Simulation summary

trigonal MgGeN₂ (P3m1)
functional: PET-MAD-S 1.6 (machine-learned potential)
C44: 66.61 GPa
Poisson's ratio νH in the Hill approximation: 0.245
vL (polycrystal): 7.569 km s⁻¹
shear sound speed (polycrystalline): 4.396 km s⁻¹
elastic Debye temperature θD: 635.1 K

rhombohedral GaBPSb (R3m)
functional: rev-vdW-DF2
calculated bandgap energy: 0.00 eV

BaSrTi2O6 (P4/mmm)
functional: GGA-PBE
calculated bandgap energy: 1.81 eV
lab value: Ba0.5Sr0.5TiO3 (alloy, Pm-3m): optical gap 3.96 eV (film)

trigonal Cd₈SSe₄Te₃ (P3m1), (0001)-plane biaxial strain: -1%
functional: Stillinger-Weber (force field)
energy difference ΔE with respect to the unstrained lattice: 1.756 meV atom⁻¹
average in-plane normal stress (+ tensile, − compressive): -0.962 GPa

cubic LuRh₂Mn (Fm-3m)
functional: vdW-DF-C09
V/N: 15.8 Å3/atom

rhombohedral LiKO₈I₂ (R-3m), under 2.5 GPa
functional: CHGNet 0.3.0 (machine-learned potential)
V/N: 15.4 Å3/atom

tetragonal BaNa₄N₂ (I4₁/amd)
functional: PET-MAD-S 1.6 (machine-learned potential)
remark: without LO-TO splitting
highest phonon wavenumber at q = 0 (without LO–TO splitting): 489 cm^-1

orthorhombic NiCrBaO₄ (Pmmn)
functional: r²SCAN
highest spin magnetic moment among all atomic sites: 2.630 μ_B

monoclinic Ga₈Te₃Se₃S₂ (Pm)
functional: PBE+D3(BJ)
cell length a: 6.633 Å
b: 3.860 Å
lattice parameter c: 16.12 Å
density ρ: 4.997 g/cm3
avg. NN distance rNN: 2.461 Å
∠(a, c) of the conventional cell: 91.69 degrees

orthorhombic PHF₂ (P2₁2₁2₁), (001)-plane biaxial strain: +2%
functional: r2SCAN+D4
calculated smallest direct gap: 3.596 eV

orthorhombic Re₄Y₂SiGeC₂ (Amm2), (001)-plane biaxial strain: -3.6%, cell clamped out of plane
functional: GGA-PBEsol
remark: doubtful: the average over energy may be far from the value at the Fermi level itself, and can even change the other way
near-Fermi-level density of states (DOS, window half-width ≈ 0.2 eV): 0.467 states/eV per atom

4H-Ag, uniaxial [1-100] strain of +1.5%
functional: GGA-PBEsol
near-Fermi-level density of states (DOS, window half-width ≈ 0.2 eV): 0.273 states/eV per atom
average vF: 13.52 10⁵ m/s
energy difference ΔE with respect to the unstrained lattice: 1.208 meV atom⁻¹
stress along the uniaxial loading direction (positive for tension): 1.579 GPa